First-principles data

crystal & system & theory & remark & electron collisional ionisation rate coefficient in a Maxwellian plasma with kT_e = 2 eV [m³/s] & electron collisional ionisation rate coefficient in a Maxwellian plasma with kT_e = 3 eV [m³/s] & electron collisional ionisation rate coefficient in a Maxwellian plasma with kT_e = 5 eV [m³/s] & electron collisional ionisation rate coefficient in a Maxwellian plasma with kT_e = 10 eV [m³/s] \\
\hline
gaseous SiMe2(tBu) & name: (tert-butyl)dimethylsilicon & binary-encounter-Bethe (BEB) theory on Hartree-Fock orbitals with an ωB97M-V threshold & not checked against measurements & 8.8e-16 & 5.1e-15 & 2.8e-14 & 1.4e-13 \\